{"formula": "beta-Ti3Au", "case": "neutral V_Au, at the Au-rich extreme", "xc": "r²SCAN", "E_f (unrelaxed) [eV]": 4.64, "change in net magnetic moment [Bohr magnetons]": 0.0}